{"compound": "wurtzite Zn0.67Mg0.33O(0001) capacitor with short-circuited Au(111) electrodes", "system": "8 cation layers thick, ordered alloy with minority cations in zigzag chains, fcc Au strained to match the film, abrupt interfaces, single domain", "method": "r2SCAN+rVV10", "remark": "not checked against measurements; an electrode reconstructed", "out-of-plane polarization ratio P_mid-film/P_bulk [%]": 97}